PBEsol run on interstitial H in a stack of amorphous SiO2 between Mo(110) electrodes with 1.8 more O per nm², 1.0 Å from the electrode's outer plane at interface 1, 8.9×10¹³ per cm² (remark: one site in one model; only its sign was checked against measurements) finished: shift of the electron barrier (positive if the effective work function rises) = 0.02 eV
transition-state theory on rev-vdW-DF2//r²SCAN+rVV10 (no better than guessing on published processes) run on bare Cu(111) versus hydroxylated hexagonal La2O3(0001), with 10.0 OH per nm², initial uptake of HfCl4 with no inhibitor, precursor at 10 Pa (remark: this method missed its lab check on sticking probabilities; first steps on ideal surfaces, not a film's selectivity; the limits are for a further step that takes 1 s or no time; the slab has a lower form; this approach missed its lab check on selectivity; uptake on La2O3 may be too high) finished: lower limit of log10 of the uptake rate on Cu(111) over that on La2O3 (150 °C) = -8.8, lower limit of log10 of the uptake rate on Cu(111) over that on La2O3 (250 °C) = -10.2, lower limit of log10 of the uptake rate on Cu(111) over that on La2O3 (350 °C) = -11.1, upper limit of log10 of the uptake rate on Cu(111) over that on La2O3 (150 °C) = 0.0, upper limit of log10 of the uptake rate on Cu(111) over that on La2O3 (250 °C) = 0.0, upper limit of log10 of the uptake rate on Cu(111) over that on La2O3 (350 °C) = -0.1
LDA run on a 4-layer stack of WS2 in AbA CaC AbA BaB stacking, sites lettered from the bottom, anions in capitals (remark: not checked against measurements; the LDA lacks long-range dispersion) finished: interlayer binding energy (per interface) = 12.29 meV/Å²
r²SCAN-D4/SMD//B3LYP-D4 run on H₃O⁺-mediated hydrolytic cleavage of the Si–Si bond in the silicon model cluster Si(SiH₃)(OH)₂-SiH₃ in aqueous acid, 3 further explicit waters, etchant at 1 mol/L, direct path with no adduct (remark: this method missed its lab check; the change with temperature is unreliable; probably too high, as the hydronium must stay beside the bond) finished: log10 of the Eyring rate per bond in s⁻¹ (80 °C, 1 mol/L of etchant) = -8.4, log10 of the Eyring rate per bond in s⁻¹ (160 °C, 1 mol/L of etchant) = -6.4